| Compound | Space group | Case | Theory | Remark | Result |
|---|---|---|---|---|---|
| tetragonal CuPZr4 | P4/mcc, tetragonal | S dopant on a P site, 1 in every 4 substituted | r²SCAN | - | average DOS within approximately ±0.4 eV of the Fermi level 0.810 states/eV per atom |
| trigonal In3Pd2 | P-3m1, trigonal | Be dopant on a Pd site, 1 in every 18 substituted | PET-MAD-S 1.6 (machine-learned potential) | - | substitution energy E_sub 2.21 eV |
| RbNaPtF6 | P312 | neutral H interstitial, 27-atom cell | M06-SX | - | theoretical width of the largest electronic gap close to EF 3.878 eV; theoretical E_gap (HOMO-LUMO) 3.878 eV; total spin moment ms of the cell 1 μB; largest on-site spin moment 0.691 μB |
| FeSO4F | C2/c | Sn substituting for Fe, 1 in 4 | GGA-PBEsol | not the ground state | total spin moment ms of the cell 14 μB; largest on-site spin moment 3.858 μB |
| cubic ClCu6O8Y | Fm-3m, cubic | neutral missing Cu atom, pure-element reservoirs, 32-atom supercell | GGA-PBEsol | - | formation energy E_f 2.68 eV |
| tetragonal AlSn2Y | P4/mmm, tetragonal | neutral Y-on-Sn antisite defect, 32 atoms per supercell | HSE | - | average DOS within approximately ±0.4 eV of the Fermi level 0.429 states/eV per atom |
| cubic In2Si2O7 (indium disilicate) | Fd-3m, cubic | - | HSE | - | theoretical band gap Eg 3.70 eV |
| orthorhombic Fr2MgS2 | Ibam, orthorhombic | Sb dopant on a S site, 1 in every 12 substituted | GGA-PBEsol | - | theoretical width of the largest electronic gap close to EF 1.313 eV; theoretical E_gap (HOMO-LUMO) 0.269 eV |
| monoclinic Al6GaN8Sc | Pm, monoclinic | neutral Ga-on-Al antisite defect (site 2 of 6), 32 atoms per supercell | HISS | - | theoretical width of the largest electronic gap close to EF 5.686 eV; theoretical E_gap (HOMO-LUMO) 5.686 eV |
| rhombohedral O3TiV | R32, rhombohedral | neutral missing O atom (site 1 of 2), pure-element reservoirs, 40-atom supercell | HSE | not the ground state; doubtful: it includes the strain energy of another functional's geometry | formation energy E_f 5.99 eV |
| rhombohedral B6C | R-3m, rhombohedral | Ge dopant on a B site (next to 1 C), 1 in every 48 substituted | r2SCAN+SOC | - | substitution energy E_sub 2.77 eV |
| rhombohedral Al2Co3Mo3 | R32, rhombohedral | (10-10) face, 8.0 Å thick film | HSE12s | - | theoretical band gap Eg 0.00 eV |
| InGeTe | R-3m | - | r2SCAN+D3(BJ) | - | lattice constant a 4.195 Å; lattice constant c 36.84 Å; density 5.591 g/cm^3; ⟨dNN⟩ 2.657 Å; average layer spacing d_avg 12.28 Å |
| Li2RhAl | F-43m | - | GGA-PBEsol | doubtful | extinction coefficient k at 589 nm 3.779 |
| orthorhombic AlIrLa | Pnma, orthorhombic | (010) face, 8.5 Å thick film | PET-OMAD-S (machine-learned potential) | - | surface energy 1.17 J/m^2 |
| WRhPt14 | P4/mmm | neutral Pt vacancy (site 1 of 5), 32-atom cell | PBEsol+DMFT | - | maximum long-time d-shell magnetic moment in the paramagnetic phase 0.310 μB; maximum instantaneous local moment of a d shell 1.303 μB |